Simulation summary

Crystal; Space group; System; Functional; Remark; Work function [eV]
Y3GaSe2(010) slab; Immm; 11.5-Å-thick slab; GGA-PBEsol; -; 3.5
RhCo3Ni2(11-20) slab; P3m1; 6.3-Å-thick slab; vdW-DF-C09; -; 4.3
CeTeCl(100) slab; P4/nmm; 4.4-Å-thick slab; PBEsol+D3(BJ); doubtful; 4.3
Ba2CuZn(010) slab; Amm2; 14.0-Å-thick slab; HSE06 hybrid DFT; -; 2.5
Ti5WRu6; -; (001) film, about 13 Å thick ({110} on the underlying cubic axes), with Ir for the outermost Ru; HSE06 hybrid DFT; doubtful: this k-mesh is coarse for a metal; 4.6
ScTe(110) slab; P4/nmm; 5.6-Å-thick slab; r²SCAN+SOC; -; 3.7
ScFeC2(100) slab; P4/nmm; 5.0-Å-thick slab; HSE06 hybrid DFT; doubtful: the k-mesh, or the interpolation on it, may be too coarse; 3.5
Nb2Cu; -; thin film exposing the (001) face, thickness t ≈ 9 Å; HSE06 hybrid DFT; -; 3.5